DFT results

Crystal & System & Functional & Greatest force pulling the Cl back [eV/Å] & Rise of the Cl at the greatest force [Å] & Angle of its flight from the normal (as the Cl comes clear) [degrees] & Kinetic energy of its lateral motion (as the Cl comes clear) [eV] & Kinetic energy of the slab (as the Cl comes clear) [eV] & Largest displacement in the slab (as the Cl comes clear) [Å] \\
\hline
initially bare Cu(110), then modified (added Cl: 8.4 per nm²) & recoil ejection of Cl from the surface, kick along the outward normal to the Cl atom, which has 2 Cl-Cu bonds to the surface and is outermost, 0.72 nm² cell at 0 K, one trajectory after a recoil of 4.011 eV & r2SCAN molecular dynamics & 2.22 & 0.58 & 0 & 0.00 & 0.14 & 0.25 \\